First-principles data

1. amorphous SiO2 surface bearing 1.4 free OH groups per square nanometer, etch step (*O)3Si(OH) + HCl(g) → (*O)2SiCl(OH) + *OH (HCl breaking the Si-O back bond), at the Si that starts bonded to O at 1.62, O at 1.64, O at 1.64 and O at 1.66 Å, whose 1.66 Å bond breaks, 1.45 nm² cell: r²SCAN+rVV10 (remark: not checked against measurements; one patch of a glass that a learned potential made; one site of one small amorphous model; the surface is metastable, as it has a lower form) adsorption energy before reaction (negative if bound) -0.50 eV
2. otherwise passivated Si(001)-(2×1):Cl surface, reaction SiH2Br2(g) → SiH2Br* + Br* (dissociative adsorption) at the two atoms of one dimer (bare Si and bare Si), 2.36 nm² cell: RPBE//r²SCAN+rVV10 (remark: not checked against measurements) adsorption energy before reaction (negative if bound) 0.00 eV, reaction energy (from the separated reactants to the product) -1.24 eV